DFT results

[r2SCAN-L] GeSi4C [Cm]: D(E) averaged from about 0.4 eV below to about 0.4 eV above E_F = 0.095 states/eV per atom
[LDA (VWN)] Ti3AlN2 MAX phase: D(E) averaged from about 0.4 eV below to about 0.4 eV above E_F = 0.469 states/eV per atom
[AM05] V2Fe3Al [P4/mmm]: D(E) averaged from about 0.4 eV below to about 0.4 eV above E_F = 0.923 states/eV per atom, spin polarisation of the electronic states near the Fermi level = 29.00 %, largest atomic spin magnetic moment = 0.831 Bohr magnetons
[LDA (VWN)] Ag4Al3 [Immm]: D(E) averaged from about 0.4 eV below to about 0.4 eV above E_F = 0.266 states/eV per atom
[r2SCAN+SOC] Au3Sn6BiSb2 [C2/m], +0.75% uniaxial strain along [001]: D(E) averaged from about 0.4 eV below to about 0.4 eV above E_F = 0.436 states/eV per atom
[DFT (r2SCAN)] Ga2SbTeSe3 [Cm]: D(E) averaged from about 0.4 eV below to about 0.4 eV above E_F = 0.364 states/eV per atom, ω_max(Γ) of the simulation cell = 272.2 cm-1
[optB86b-vdW] niobium carbide [Amm2]: D(E) averaged from about 0.4 eV below to about 0.4 eV above E_F = 0.772 states/eV per atom
[DFT (r2SCAN)] Ti2BiSbAs2 [Cm]: D(E) averaged from about 0.4 eV below to about 0.4 eV above E_F = 0.331 states/eV per atom, ω_max(Γ) of the simulation cell = 299.5 cm-1, excess enthalpy over a mechanical mixture of Fmm2 Ti2BiSb3 and Fmm2 Ti2BiAs3 = 9.174 meV atom⁻¹
[hybrid DFT (HSE06)] In6PN4Sb [P3m1]: D(E) averaged from about 0.4 eV below to about 0.4 eV above E_F = 0.109 states/eV per atom
[DFT (r2SCAN)] Ru2NiPdP2 [P-4m2] (remark: doubtful): D(E) averaged from about 0.4 eV below to about 0.4 eV above E_F = 0.506 states/eV per atom
[hybrid DFT (HSE06)] TiNi2 [Cmcm]: D(E) averaged from about 0.4 eV below to about 0.4 eV above E_F = 0.484 states/eV per atom, ω_max(Γ) of the simulation cell = 299.8 cm-1
[optB88-vdW] Sr4Ir4CdInSi2 [I4mm]: D(E) averaged from about 0.4 eV below to about 0.4 eV above E_F = 0.402 states/eV per atom
[DFT (r2SCAN)] La3FeRu2Co6 [C2/m]: D(E) averaged from about 0.4 eV below to about 0.4 eV above E_F = 0.796 states/eV per atom, spin polarisation of the electronic states near the Fermi level = -37.89 %, ω_max(Γ) of the simulation cell = 269.3 cm-1, largest atomic spin magnetic moment = 2.844 Bohr magnetons, excess enthalpy over a mechanical mixture of R-3m LaRuCo2 and R-3m LaFeCo2 = -0.348 meV atom⁻¹
[vdW-DF2] TaZr2Si3C6 [P3m1] (remark: doubtful: the average over energy may be far from the value at the Fermi level itself, and can even change the other way): D(E) averaged from about 0.4 eV below to about 0.4 eV above E_F = 0.226 states/eV per atom
[AM05] HfRh2Ga [Immm]: D(E) averaged from about 0.4 eV below to about 0.4 eV above E_F = 0.300 states/eV per atom
[optB88-vdW] Ga7NP3Bi3 [R3m]: D(E) averaged from about 0.4 eV below to about 0.4 eV above E_F = 0.199 states/eV per atom
[DFT (r2SCAN)] TaPtAl2 [Cmmm]: D(E) averaged from about 0.4 eV below to about 0.4 eV above E_F = 0.426 states/eV per atom, ω_max(Γ) of the simulation cell = 347.9 cm-1
[HSEsol] ScTiP [P4/nmm]: D(E) averaged from about 0.4 eV below to about 0.4 eV above E_F = 0.563 states/eV per atom
[DFT (LDA)] B1 indium arsenide: D(E) averaged from about 0.4 eV below to about 0.4 eV above E_F = 0.500 states/eV per atom, ω_max(Γ) of the simulation cell = 178.5 cm-1
[GAM] La4Pb3SiO4 [I4mm] (remark: doubtful): D(E) averaged from about 0.4 eV below to about 0.4 eV above E_F = 0.376 states/eV per atom
[rVV10] TaWV2S8 [Pmm2], (010) in-plane biaxial strain of +2.4%: D(E) averaged from about 0.4 eV below to about 0.4 eV above E_F = 0.474 states/eV per atom, spin polarisation of the electronic states near the Fermi level = -14.96 %, largest atomic spin magnetic moment = 1.127 Bohr magnetons, E_strain = 14.72 meV atom⁻¹, average in-plane stress (σ_xx + σ_yy)/2 (tensile > 0) = 5.046 GPa
[DFT (r2SCAN)] Ti3VRh2Pt2 [Fmmm] (remark: not the ground state; doubtful): D(E) averaged from about 0.4 eV below to about 0.4 eV above E_F = 1.050 states/eV per atom, ω_max(Γ) of the simulation cell = 307.9 cm-1, excess enthalpy over a mechanical mixture of P4/mmm V2RhPt and P4/mmm Ti2RhPt = 20.08 meV atom⁻¹
[mBEEF] Rh5Sn [Cmmm]: D(E) averaged from about 0.4 eV below to about 0.4 eV above E_F = 1.049 states/eV per atom
[r2SCAN+SOC] Nb10SnPb [C2/m]: D(E) averaged from about 0.4 eV below to about 0.4 eV above E_F = 0.779 states/eV per atom
[WC] Cr2Ru5Ir [I4/mmm] (remark: not the ground state; doubtful): D(E) averaged from about 0.4 eV below to about 0.4 eV above E_F = 1.131 states/eV per atom
[hybrid DFT (HSE06)] WNbS2Te2 [Cm]: D(E) averaged from about 0.4 eV below to about 0.4 eV above E_F = 0.377 states/eV per atom
[DFT (PBEsol)] BaHfP2 [C2/m]: D(E) averaged from about 0.4 eV below to about 0.4 eV above E_F = 0.224 states/eV per atom, ω_max(Γ) of the simulation cell = 317.0 cm-1
[DFT (PBEsol)] SrCa2Ni3Si6 [C2/m]: D(E) averaged from about 0.4 eV below to about 0.4 eV above E_F = 0.353 states/eV per atom, ω_max(Γ) of the simulation cell = 370.7 cm-1, excess enthalpy over a mechanical mixture of R-3m SrNiSi2 and R-3m CaNiSi2 = 4.808 meV atom⁻¹
[DFT (r2SCAN)] Co3InN [Pm-3m]: D(E) averaged from about 0.4 eV below to about 0.4 eV above E_F = 0.410 states/eV per atom, spin polarisation of the electronic states near the Fermi level = -53.35 %, largest atomic spin magnetic moment = 1.125 Bohr magnetons
[hybrid DFT (HSE06)] Nb3Se [Pm-3n]: D(E) averaged from about 0.4 eV below to about 0.4 eV above E_F = 0.443 states/eV per atom, shear modulus (VRH average) = 86.77 GPa, Young's modulus E in the Hill approximation = 224.5 GPa, elastic tensor component C11 = 295.6 GPa, elastic tensor component C12 = 124.0 GPa, elastic tensor component C44 = 87.43 GPa
[DFT (r2SCAN)] NbPt3 [P63/mmc]: D(E) averaged from about 0.4 eV below to about 0.4 eV above E_F = 0.566 states/eV per atom, ω_max(Γ) of the simulation cell = 182.5 cm-1
[DFT (r2SCAN)] Y2SiS [C2/m]: D(E) averaged from about 0.4 eV below to about 0.4 eV above E_F = 0.205 states/eV per atom, ω_max(Γ) of the simulation cell = 306.7 cm-1